Simulation summary

1. amorphous gallium zinc oxide with an atomic Ga:Zn ratio of 5:1, O atom (bonded to 3 Ga at 1.85 to 1.94 Å), non-defective cell, melt-quench realization 4: r²SCAN with semicore states (remark: such values missed their lab check; a learned potential made the glass) C_Q(¹⁷O) 6.74 MHz